Simulation summary

tetragonal Ti3CrRu4 in #123
functional: DFT-PBEsol
formation energy from the elements: -0.48 eV/atom

Ba2GeTe5 in Cm, neutral Te interstitial, 32-atom cell
functional: DFT-PBEsol
maximum atomic displacement in the host lattice: 1.798 Å

rhombohedral CaTiO3 in #148
functional: hybrid DFT (HSE06)
calculated lowest direct band-gap energy E_dir: 5.485 eV
experimental value: CaTiO3 (orthorhombic perovskite, Pnma): smallest direct gap 3.5 eV (Gamma-Gamma, approximate)

monoclinic Y15LuAs2P6Te8 in #8
functional: DFT (r2SCAN)
length of lattice vector a: 14.32 Å
b lattice parameter: 8.271 Å
cell length c: 14.89 Å

orthorhombic In8GaBi2 in #71
functional: r²SCAN+SOC
volume: 27.8 Å3/atom

orthorhombic AlSn4 in #68
functional: EV93
remark: doubtful
DOS near EF (about ±0.2 eV): 0.496 states/eV per atom

Ta3Nb3W2C4 in P3m1, Zr substituting for Ta (site 2 of 3), 1 in 12
functional: DFT (r2SCAN)
ΔE_sub: -0.01 eV

rhombohedral CaHgBr2(11-20) surface in #166, 18.7 Å slab
functional: rev-vdW-DF2
remark: doubtful: the result may owe much to the strain of another method's geometry
ionization potential (IP): 4.37 eV